Computed values

compound & case & theory & remark & initial-state O 1s core-level binding energy shift relative to the O average in the defect-free film [eV] & defect-induced initial-state shift in the O 1s binding energy of the same atom [eV] \\
\hline
low-density a-InGaZnO$_{4}$ model with ρ = 4.75 g·cm⁻³ & O atom (bonded to 1 In and 2 Ga; 3.17 Å from the defect) at interstitial H (charge +1; as a hydroxyl; nearest metals Ga at 2.5 Å, Ga at 2.7 Å, In at 2.8 Å, Ga at 3.3 Å and Ga at 3.9 Å) & DFT-r2SCAN & not checked against measurements; a learned potential made the glass; includes a lasting rearrangement of the glass; without the cell's charged background, about 0.2 eV higher per unit of positive charge; with the core hole its sign may differ & 1.02 & 0.53 \\